According to r2SCAN, the (11-20) surface of Ti5Ga3B (space group P63/mcm) has a surface energy γ of 2.09 J m⁻². According to r2SCAN+U, MgFeC2O6 (space group R-3) has a mean atomic volume of 9.5 Å3/atom. According to HSE06, AlGa2N3 (space group Imm2) (temperature: 300) has a lattice part of the thermal conductivity parallel to c at 300 K (Boltzmann transport theory, HSE06 hybrid DFT) of 118.30 W/m-K. At the r2SCAN level, FeNb8(133) surface (space group Fmmm) (treated as non-magnetic) shows a work function Φ of 4.48 eV.